Computed values

HSE06 run on gallium mononitride, beryllium-iron pair (Be(i)–Fe(Ga)), charge +2, spin 5/2, about Cs symmetry, nucleus: Ga with 4 N at 1.93 to 1.95 Å, 3.2 Å from the atom with the most spin (remark: the isotropic part lacks core polarization) finished: isotropic ⁶⁹Ga hyperfine coupling a = 6.59 MHz, axial ⁶⁹Ga hyperfine coupling b (A∥ = a + 2b) = 1.22 MHz